{"compound": "a-SiO2 slab with 4.1 surface OH per nm²", "system": "reaction [C4H12NSi]* + RuCpEt(CO)2 → [C4H12NSi]Ru(C5H5)Et(CO)* + CO (RuCpEt(CO)2 = dicarbonyl(cyclopentadienyl)(ethyl)ruthenium) at a full inhibitor layer of bis(dimethylamino)dimethylsilane (bound by SiMe2(NMe2)2 + H* → SiC4H12N* + C2H7N; 2.1 per nm²), less one molecule per cell,, 1.45 nm² cell", "method": "rev-vdW-DF2//r2SCAN+rVV10", "remark": "not checked against measurements; an unconfirmed saddle; one patch of a glass that a learned potential made; the reference layer relaxed to a lower form; the slab has a lower form", "transition-state energy relative to the separated reactants [eV]": 1.91, "E_TS − E_IS, with the adsorbed state as initial state (IS) [eV]": 2.63}
{"compound": "a-HfO2 slab with 6.7 surface OH per nm²", "system": "reaction [C2H5O]* + Hf(NEtMe)4 → NEtMe* + [C2H5O]Hf(NEtMe)3 (Hf(NEtMe)4 = tetrakis(ethylmethylamido)hafnium) at a full inhibitor layer of ethanol (bound by EtOH + OH* → C2H5O* + H2O; 5.9 per nm²), less one molecule per cell,, 1.19 nm² cell, gas at 10 Pa", "method": "transition-state theory on r2SCAN+rVV10", "remark": "not checked against measurements; from a constrained structure, not a true saddle; one patch of a glass that a learned potential made; with estimated vibrations", "decadic logarithm of the reverse reaction rate constant, k in s⁻¹, at 250 °C": -1.6, "lg of the reactive collision probability at the surface at 250 °C": -19.7}